rev-vdW-DF2 run on reaction Co(acac)2* → Co(acac)* + acac* on Co/Si-terminated CoSi(100) precovered with 10.2 H per nm², 1.56 nm² cell, acac: acetylacetonate (remark: this method missed its lab check on clean surfaces' barriers; DFT didn't follow the whole path) finished: Ea from the adsorbed reactant = 1.57 eV, apparent activation barrier, referenced to the gas-phase reactant = -0.09 eV
optB88-vdW//rev-vdW-DF2 run on dissociation of adsorbed Al(CH2CHCH2)(CH3) into adsorbed Al(CH3) and CH2CHCH2 on the Al-terminated Ni2Al3(10-11) surface (remark: the same calculation in rev-vdW-DF2 missed its lab check) finished: Ea from the adsorbed reactant = 0.25 eV
RPBE//rev-vdW-DF2 run on reaction Rh(acac)(cod)* → Rh(cyclo[CH2CH2CHCHCH2CHCHCH])(acac)* + H* on Rh(211) precovered with 11.2 B per nm², 1.78 nm² cell, acac: acetylacetonate, cod: 1,5-cyclooctadiene (remark: the surface itself rearranges; the barrier may be far too high, as the path may not begin at the reactant's lowest pose; the reactant is unbound in this method, so this means little) finished: Ea from the adsorbed reactant = 1.48 eV
optB88-vdW//rev-vdW-DF2 run on reaction SiH3Cl* → SiH3* + Cl* on Ni/Si-terminated NiSi(111) precovered with 1.9 (EtCp) per nm², cell cross-section 1.54 nm^2 (remark: the same calculation in rev-vdW-DF2 missed its lab check on clean surfaces' barriers; an adsorbed state may be short-lived) finished: Ea from the adsorbed reactant = 0.18 eV